r2SCAN ΔSCF on r2SCAN+rVV10 geometries predicts that a surface Ru atom (bonded to 6 Al and 4 Ru, and to C and Al of the adsorbate; 0.1 Å above the adsorbate-free surface's top heavy atom) beside reacted AlMe2(OiPr) (split into C4H10AlO (on Al and Ru) and CH3 (on Ru)) on clean RuAl(110) (coverage 1.00 × 10¹⁴ cm⁻²) (remark: its lab check passed, but had no case like this; other products may be lower) has a Ru 3d5/2 CLS relative to the substrate component of 0.22 eV, a Ru 3d5/2 initial-state shift vs. the substrate line of 0.21 eV and a final-state component of the Ru 3d5/2 CLS (referenced to the substrate line) of 0.01 eV.